Computed values

## hexagonal La2O3 (P-3m1), Si on La's site next to Sr on La's site, charge +1, spin 1/2, about C1 symmetry, nucleus: La with 7 O at 2.34 to 2.77 Å, 2.77 Å from the atom with the most spin
DD-PBE0 on HSE06 geometries results
remark: a lower, rearranged state exists; the isotropic part lacks core polarization
A_iso(¹³⁹La): -12.9 MHz
b(¹³⁹La) (A∥ = a_iso + 2b): -0.93 MHz